Crystal	System	Theory	Remark	Harmonic vibrational frequency [cm⁻¹]
OH-terminated amorphous SiO2 (4.1 OH nm⁻²)	band of the O-H stretch of hydrogen-bonded OH bonded to Hf (one mode per cell) at the reacting site before the step O-H* + O-Hf(OH)3* → (O)2Hf(OH)2* + H2O (earlier: HfCl4 binds at O-H and loses Cl as HCl, then H2O replaces the grafted group's Cl with OH, releasing HCl (three times)), 1.5 nm² per periodic cell	rev-vdW-DF2	such values missed their lab check in r2SCAN+rVV10; one small patch, and a learned potential made the glass	3635